silicon monovacancy near the interface of SiO2 with the (111) face of silicon, d = 3.8 Å into Si from interface 2, 4 bonded Si neighbours; HISS (remark: one site in one model; one charge is only metastable; a nearby site is lower; a lower state of another sort isn't counted; the same calculation in HSE06 missed its lab check); transition level above valence band of Si (-1/-2): 1.64 eV